Computed values

Q: What does HSE12s give for ordered LaSn0.25Ge0.75 (Cm) (biaxially strained by -3% in the (010) plane)?
A: The V/N is 27.2 Å³ per atom.

Q: What does DFT-PBEsol give for VIrCo (P63/mmc) (+1.5% biaxial strain in the (0001) plane, other dimensions held) (remark: without LO-TO splitting)?
A: The top zone-centre optical mode is 281 cm⁻¹.

Task: estimate the DFT-PBEsol result for HgGaAlS3Se (P1).
Answer: bulk modulus 40 GPa

Task: estimate the DFT-HSE06 result for Ti3Pt2PdIn2Al (Amm2) (remark: doubtful: the average over energy may be far from the value at the Fermi level itself, and can even change the other way).
Answer: density of states within about 0.2 eV of the Fermi energy 0.329 states/eV per atom

Q: What does BEEF-vdW give for ordered Cd0.75Zn0.25Te (Cm)?
A: The theoretical electronic band gap is 0.56 eV.

Task: estimate the SevenNet-l3i5 (machine-learned potential) result for W2CoNi (Pmm2).
Answer: V/N 13.3 Å³ per atom

Task: estimate the DFT-HSE06 result for Rb2LiIrI6 (P-3m1) (1 GPa).
Answer: V/N 36.6 Å³ per atom

Q: What does rSCAN give for WHf3Te8 (P-6m2) (remark: doubtful: it includes the strain energy of another functional's geometry)?
A: The E_form is -0.61 eV atom⁻¹.